crystal, space group, functional, remark, electronic thermal conductivity by Wiedemann Franz at 300 K [W/(m K)], bulk over shear modulus, longitudinal sound speed [km/s], transverse sound speed [km/s], mean sound speed [km/s], Debye temperature [K], minimum lattice thermal conductivity [W/(m K)]
intermetallic TiVRh6, P4/mmm, DFT-r2SCAN, "metallic, and in good metals electrons carry most of the heat", 71, 1.69, 6.61, 3.81, 4.23, 526, 1.4
Li2Ca, Fd-3m, DFT-r2SCAN, "metallic, and in good metals electrons carry most of the heat", 95, 4.09, 4.46, 1.91, 2.16, 211, 0.49
Ta3Al5, Cmmm, DFT-r2SCAN, "metallic, and in good metals electrons carry most of the heat", 35, 1.91, 5.45, 3.03, 3.37, 397, 1.0
intermetallic CuAl5, P4/mmm, DFT-r2SCAN, "metallic, and in good metals electrons carry most of the heat", 170, 2.47, 6.57, 3.37, 3.77, 455, 1.2